formula  case  method  remark  segregation energy at the most favorable site relative to the corresponding bulk CuAl2 site, negative if segregating [eV]
W substituting for Al at the (101)[010] symmetric tilt grain boundary in θ-CuAl2  1.08 solute atoms per nm²  r2SCAN  not checked against measurements; a lower structure of the clean boundary exists  -0.19